Simulation summary

| compound | space group | system | method | remark | result |
|---|---|---|---|---|---|
| Sn4SSe7 | No. 156 | - | DFT (PBEsol) | - | calculated band gap 0.4 eV |
| PrPd2Sb2 | No. 139 | in the unit cell of PrNi2Sb2 | r2SCAN meta-GGA | - | density of states within about 0.2 eV of the Fermi level 0.844 states/eV per atom; spin polarisation near the Fermi level 64.58 %; largest spin moment on one atom 2.251 μB |
| Sc2Al3BN6 | No. 156 | - | DFT (PBE) | - | density 3.284 g/cm³; mean distance to the nearest neighbour 1.860 Å; lattice constant a 3.178 Å; lattice constant c 15.36 Å; mean distance from the Sc site to its 4 nearest neighbours 2.036 Å |
| rock-salt SnP | Fm-3m | - | DFT (PBEsol) | doubtful | density of states within about 0.2 eV of the Fermi level 0.328 states/eV per atom |
| TiTaRe2 | No. 47 | ε_biax = -1% in the (010) plane | DFT (PBEsol) | - | longest distance from Ti to its first shell of neighbours 2.712 Å; strain normal to the (010) plane 0.892 % |
| Al3Ta3As8 | P-6 | - | r2SCAN+rVV10 | doubtful: it includes the strain energy of another functional's geometry | formation energy 0.0 eV/atom |
| NiAg3 | No. 221 | - | DFT (PBE) | - | calculated band gap 0.0 eV |
| AuBiO2 | No. 156 | - | PBE+D3(BJ) | doubtful | hole mass (harmonic mean over directions) 1.212 m_e |